First-principles data

1. AgAu₂Sn (No. 63), (001)-oriented surface, 7.4 Å thick film: r2SCAN electron work function 4.6 eV
2. SrBiS2F (P4/nmm), sheet, 2 layers: optB88-vdW ionization potential (IP) 5.5 eV